First-principles data

the aqueous cleavage of the Ge-Si bond of Ge(SiH3)(OH)2-SiH3 (a cluster model of SiGe) by HF2⁻, 3 further explicit waters, etchant at 1 mol/L, an alternative to the lowest path found, direct path with no adduct by ωB97M-V/C-PCM//B3LYP-D4 (remark: this method missed its lab check; ωB97M-V's barriers for Ge and SiGe are far above those from measured etch rates) → Gibbs free energy barrier at 25 °C (largest rise from the reactants or any preceding minimum) 127.9 kJ mol⁻¹
dimerized Si(100) (2×1) with a monolayer of H, one on each dimer atom, Br atom (bonded to Si of the surface; one of 2 alike) of reacted Br2 (split into 2 × Br (on Si)), adsorbed at a surface density of 0.85 × 10¹⁴ per cm² by HSE06 ΔSCF on r2SCAN+rVV10 geometries (remark: not checked against measurements; other products may be lower) → chemical shift ΔEb of the bromine 3d5/2 binding energy relative to bromine bonded to bromine in Br₂ vapour -3.41 eV
gallium(III) phosphide (GaP), P-site vacancy, charge -2, spin 1/2, about C2 symmetry, nucleus: P with 4 Ga at 2.35 to 2.56 Å, 2.56 Å from the atom with the most spin, mean of 2 alike by r2SCAN on HSE06 geometries (remark: this charge is never the stable one) → N↑ − N↓ in the atom's Voronoi cell 0.055 electrons
CH₃C(CH₂)NH₂* on Si-terminated CoSi₂(111) by detailed balance with unit sticking on optB88-vdW//rev-vdW-DF2 (remark: the same calculation in rev-vdW-DF2 missed its lab check on binding energies) → log10(kd/s⁻¹) for desorption at 200 °C 5.5, log10(kd/s⁻¹) for desorption at 300 °C 7.5, log10(kd/s⁻¹) for desorption at 400 °C 8.9
β-Si3N4(0001) with 6.0 NH2 and 6.0 NH per nm², reaction N-ZrCl3* + NH3 → N-ZrCl2(NH2)* + HCl (co-reactant's ligand exchange; following N-H* + ZrCl4 → N-ZrCl3* + HCl; the grafted Zr is bonded to one N and three NH2 of the surface), 1.50 nm² cell by rev-vdW-DF2//r2SCAN+rVV10 (remark: not checked against measurements) → pre-reaction adsorption energy, negative when bound -0.47 eV, energy of reaction between isolated reactants and isolated products 1.28 eV, reaction energy ΔE, separated reactants → separated products, at the most favorable site found 1.19 eV, reaction energy from separated reactants to adsorbed products, before desorption 0.82 eV, energy of desorption of the gaseous product 0.46 eV
BN (F-43m), interstitial P, charge +3, no free-carrier scattering by r2SCAN + T-matrix and Boltzmann transport (remark: this method missed its lab check on dopants that give free carriers; the defect's scattering is probably a little low) → defect concentration for a 10% reduction in lattice thermal conductivity at room temperature 2.9e+18 cm^-3, defect concentration for a 50% reduction in lattice thermal conductivity at room temperature 4.1e+19 cm^-3
C15 Rh₂La, r2SCAN-optimized geometry by LAK → G/A (ballistic) across (001) 0.443 ×10¹⁵ S/m², G/A (ballistic) across (110) 0.418 ×10¹⁵ S/m², G/A (ballistic) across (111) 0.416 ×10¹⁵ S/m²
platinum (Pt) (Fm-3m, No. 225), unsupported (111) film with a thickness of 1.81 nm, made, d = 8 ML, current parallel to [1-21], T = 300 K by PBEsol + non-self-consistent spin-orbit coupling (remark: not checked against measurements) → ballistic conductance normalised to width 34.7 G₀/nm, ballistic Landauer conductance per cross-sectional area G/A 1.48 ×10¹⁵ S/m², ratio of ballistic conductance per cross-sectional area to that of the bulk 0.837, σ/σ_bulk in the constant relaxation time approximation with τ = τ_bulk 0.734